compound  symmetry  system  method  remark  result
lithium zirconium nitride  P-3m1  -  hybrid DFT (HSE06)  -  theoretical E_gap 2.82 eV
Sr2CN2Cl2  C2/m  O_N  the study of a defect in HSE06 (with r²SCAN+rVV10's lattice and size correction)  -  defect acceptor ionization energy EA − EV calculated with HSE06 3.78 eV; HSE06 depth of the defect's deepest level from the nearer band edge 1.79 eV; HSE06 dopant donor ionization energy EC − ED 1.79 eV
SnAuCsSe3  C2/m  -  HSEsol  -  formation enthalpy -0.67 eV atom⁻¹
Al4Nb2Sc  I4/mmm  (103) face  DFT (PBEsol)  -  surface energy 2.07 J/m^2
BaSnF4  P4/nmm  -  HSE06+D3  -  volume 16.8 Å³ per atom
Lu2O3  Ia-3  -  hybrid DFT (HSE06)  -  net magnetization 0.00 μB/atom
BiErO3  Ibca  against: water  G0W0@r²SCAN  4f levels left out  theoretical Eg (G0W0) 3.62 eV
VSi7As8S8  P1  -  r²SCAN+rVV10  -  volume 23.1 Å³ per atom